Calculated properties

We ran PBEsol on Fe4Y2Si3Ge (space group Amm2, No. 38) and found that its D(E) averaged from about 0.2 eV below to about 0.2 eV above E_F is 0.946 states/eV per atom. We ran LDA on Y2ZrN3 (space group I4/mmm) and found that its D(E) averaged from about 0.2 eV below to about 0.2 eV above E_F is 0.182 states/eV per atom. When Sn2AsTe (space group R-3m, No. 166) is calculated with BEEF-vdW, the D(E) averaged from about 0.2 eV below to about 0.2 eV above E_F is 0.631 states/eV per atom. When Y3AlO (space group Pm-3m) is calculated with HSE06, the D(E) averaged from about 0.2 eV below to about 0.2 eV above E_F is 0.510 states/eV per atom, the G_VRH is 53.42 GPa, the isotropic Young's modulus in the Voigt–Reuss–Hill (VRH) scheme is 133.3 GPa, the C11 is 156.1 GPa, the C12 is 54.36 GPa and the C44 is 55.20 GPa.